Ba4Au2AsP [P2/m]; DFT (r2SCAN); ΔE_f -1.07 eV per atom
rhombohedral Rb2K2BeP2 [R3m]; PET-OMat-S (machine-learned potential); ΔE_f -0.36 eV per atom
rhombohedral Mg2AlNbO6 [R3]; DFT (PBEsol); ΔE_f -2.84 eV per atom
orthorhombic Y2NiSi [Amm2]; DFT (r2SCAN); ΔE_f -0.67 eV per atom
LaAgCdAs2 [P3m1]; DFT (PBEsol); ΔE_f -0.68 eV per atom
tetragonal Au3PSe4 [I-42m]; SCAN (remark: doubtful: it includes the strain energy of another functional's geometry); ΔE_f 0.08 eV per atom
BiMoN3 [Cmcm]; SevenNet-l3i5 (machine-learned potential); ΔE_f 0.17 eV per atom
rhombohedral BaAgZn2 [R-3m]; DFT-LDA; ΔE_f -0.19 eV per atom
cubic Be5Co [F-43m]; DFT-LDA; ΔE_f -0.21 eV per atom
monoclinic LiScBr4 [P2/m]; PET-OMAD-S+D3(BJ) (machine-learned potential); ΔE_f -1.92 eV per atom
Be2Ge2P3Sb [C2]; hybrid DFT (HSE06); ΔE_f -0.22 eV per atom
rhombohedral ordered Mg0.4Cd0.2Zn0.4Te [R3m]; MS0; ΔE_f -0.64 eV per atom
B5P3BiSb [R3m]; DFT (r2SCAN); ΔE_f 0.14 eV per atom
trigonal BAl3P3As [P3m1]; r2SCAN+D3(BJ); ΔE_f -0.39 eV per atom
Pb2SiGe2C [P3m1]; PET-MAD-S 1.6 (machine-learned potential); ΔE_f 0.63 eV per atom
trigonal LiAlS2 (lithium aluminum disulfide) [P-3m1]; DFT (PBEsol); ΔE_f -1.29 eV per atom
Cs2KI3 [P-3m1]; PET-MAD-S 1.6 (machine-learned potential); ΔE_f -1.88 eV per atom
rhombohedral ScBiS3 [R3c]; DFT-LDA; ΔE_f -1.23 eV per atom
rhombohedral CdSiN2 [R-3m]; DFT (r2SCAN); ΔE_f 0.35 eV per atom
orthorhombic W2IrPt [Cmmm]; r2SCAN+SOC; ΔE_f -0.22 eV per atom
xenotime YPO4 [I41/amd]; DFT-LDA; ΔE_f -3.39 eV per atom
monoclinic ordered Hf0.5Zr0.25Ti0.25S2 [Pm]; vdW-DF3-opt2 (remark: doubtful: it includes the strain energy of another functional's geometry); ΔE_f -1.66 eV per atom
rhombohedral La2Al2Te [R-3m]; PET-MAD-S 1.6 (machine-learned potential); ΔE_f -1.10 eV per atom
tetragonal Cs4RbAgO2Te [P4/mmm]; GAM; ΔE_f -0.81 eV per atom
Sr2HgI4 [R-3m]; r2SCAN+rVV10; ΔE_f -1.83 eV per atom
BaScSb [P4/nmm]; WC; ΔE_f -0.86 eV per atom
hexagonal LaIrSb [P63/mmc]; r2SCAN+rVV10; ΔE_f -0.92 eV per atom
rhombohedral Mg3Zn4O7 [R3m]; r2SCAN+D3(BJ) (remark: doubtful: it includes the strain energy of another functional's geometry); ΔE_f -2.16 eV per atom
rhombohedral Sr2AgCu [R3m]; hybrid DFT (HSE06) (remark: doubtful: it includes the strain energy of another functional's geometry); ΔE_f -0.14 eV per atom
trigonal Tl2AgRhH6 [P-3m1]; PET-OMAD-S (machine-learned potential); ΔE_f 0.04 eV per atom
rhombohedral Ge3Si11 [R3m]; DFT-LDA (remark: doubtful: it includes the strain energy of another functional's geometry); ΔE_f 0.01 eV per atom
trigonal LiAlSe2 (lithium aluminum diselenide) [P-3m1]; AM05; ΔE_f -1.01 eV per atom